Computed values

WOCl4 (I4) by a switching path (energies and Berry phases in r2SCAN+D4) => ideal polarisation reversal field 7.7 MV/cm
SrBi5 (P4/mmm) by r2SCAN, from the optical spectrum => plasma frequency of the conduction electrons 6.29 eV